## Mn₂₃FeO₃₂ [P-1, #2]
r2SCAN+U results
electrons per atom (filled shells, Mn 3d): 5.0
band centre from the valence band top (filled shells, Mn 3d): -3.45 eV
electrons per atom (filled shells, Fe 3d): 5.7
band centre from the valence band top (filled shells, Fe 3d): -6.33 eV
electrons per atom (filled shells, O 2p): 5.1
band centre from the valence band top (filled shells, O 2p): -3.99 eV

## Sr₃Ag₃Zn₂ [Cmcm, #63]
DFT (r2SCAN) results
plasma frequency: 3.31 eV
rms Fermi velocity: 4.41 ×10⁵ m/s
resistivity times mean free path: 21.5 ×10⁻¹⁶ Ω m²
lowest plasma frequency: 2.52 eV
highest plasma frequency: 3.87 eV
resistivity times mean free path along best axis: 16.3 ×10⁻¹⁶ Ω m²

## SrCaGaGeN [P2₁/m, #11]
DFT (r2SCAN) results
field gradient Vzz (Sr): 3.78 ×10²¹ V/m²
field gradient's asymmetry (Sr): 0.22
quadrupole coupling size (Sr): 27.9 MHz
highest NQR line (Sr): 4.63 MHz
field gradient Vzz (Ca): 1.54 ×10²¹ V/m²
field gradient's asymmetry (Ca): 0.75

## MnV₃Se₆ [R3, #146]
DFT (r2SCAN) results
bulk modulus: 79 GPa